formula	system	method	remark	number of contacts per unit area between film Ba and electrode Ru atoms [per nm²]	minimum d(Ba–Ru) across the interface (film Ba, electrode Ru) [Å]	avg. contact length, film Ba to electrode Ru [Å]	number of contacts per unit area between film Ba and electrode Sr atoms [per nm²]	minimum d(Ba–Sr) across the interface (film Ba, electrode Sr) [Å]	avg. contact length, film Ba to electrode Sr [Å]
a shorted capacitor of tetragonal (P4mm) BaTiO3 (001) between RuO2-ended SrRuO3(001) electrodes	17 cation planes thick, ending in BaO, cubic perovskite SrRuO3 strained to fit the film, abrupt single-domain model, with Ca in place of all the outermost cations at its top interface, polarized away from the top interface, at the interface that the polarization points toward	r2SCAN+rVV10	not checked against measurements	25.4	3.42	3.42	6.4	3.93	3.93